1. amorphous InGaZnO4 of low density (5.53 g/cm³), In atom (with a share of the trapped electrons; neighbours O at 2.08, 2.12, 2.13 and 2.22 Å; nearest metal In at 2.88 Å; 3.37 Å from the defect) at interstitial H (charge -1; as a hydroxyl; nearest metals In at 2.5 Å, Ga at 2.5 Å, Ga at 2.6 Å, Zn at 2.6 Å and In at 3.1 Å): r2SCAN ΔSCF (remark: not checked against measurements; a learned potential made the glass; metals trap two of the electrons, and in HSE06 such forms are almost never as stable as charge +1; includes a lasting rearrangement of the glass; without the cell's charged background, about 0.2 eV higher per unit of positive charge) EB(In 3d) − ⟨EB(In 3d, defect-free film)⟩ -0.33 eV